Simulation summary

r2SCAN+rVV10 shifted to the HSE06 gap gives C30H37NO6 (space group P1) a refractive index in the long-wavelength limit of 1.69, an optical permittivity ε_opt of 2.85, an optical constant n at 589 nm of 1.72, a long-wavelength Δn of 0.149, a birefringence at 589 nm of 0.173 and an Abbe coefficient of 33.

r2SCAN shifted to the HSE06 gap predicts that Nb2O8Pu (space group #12) has a refractive index in the long-wavelength limit of 2.19, an optical permittivity ε_opt of 4.80, an optical constant n at 589 nm of 2.25, a long-wavelength Δn of 0.229, a birefringence at 589 nm of 0.234 and an Abbe coefficient of 25.

r2SCAN shifted to the HSE06 gap gives K2O4Pu (space group #139) a refractive index in the long-wavelength limit of 1.91, an optical permittivity ε_opt of 3.64, an optical constant n at 589 nm of 1.97, a long-wavelength Δn of 0.003, a birefringence at 589 nm of 0.028 and a direct absorption edge (α = 1 μm⁻¹) of 3.90 eV.

r2SCAN+rVV10 shifted to the HSE06 gap gives C11H12Cl2N2S2 (space group #43) a refractive index in the long-wavelength limit of 1.88, an optical permittivity ε_opt of 3.53, an optical constant n at 589 nm of 1.95, a long-wavelength Δn of 0.372, a birefringence at 589 nm of 0.447 and an Abbe coefficient of 16.

r2SCAN shifted to the HSE06 gap gives KO12P3Th2 (space group #15) a refractive index in the long-wavelength limit of 1.71, an optical permittivity ε_opt of 2.93, an optical constant n at 589 nm of 1.73, a long-wavelength Δn of 0.034, a birefringence at 589 nm of 0.035 and an Abbe coefficient of 69.

r2SCAN+rVV10 shifted to the HSE06 gap predicts that CsS4SiTb (space group #19) has a refractive index in the long-wavelength limit of 2.14, an optical permittivity ε_opt of 4.59, an optical constant n at 589 nm of 2.22, a long-wavelength Δn of 0.060, a birefringence at 589 nm of 0.074 and an Abbe coefficient of 21.

r2SCAN shifted to the HSE06 gap + spin-orbit coupling gives AlFrPo2 (space group #15) a refractive index in the long-wavelength limit of 2.51, an optical permittivity ε_opt of 6.28, an optical constant n at 589 nm of 3.01, a long-wavelength Δn of 0.228, a birefringence at 589 nm of 0.390 and a direct absorption edge (α = 1 μm⁻¹) of 1.93 eV.

r2SCAN+rVV10 shifted to the HSE06 gap gives C8H6Br4 (space group P-1) a refractive index in the long-wavelength limit of 1.88, an optical permittivity ε_opt of 3.55, an optical constant n at 589 nm of 1.94, a long-wavelength Δn of 0.071, a birefringence at 589 nm of 0.085 and an Abbe coefficient of 21.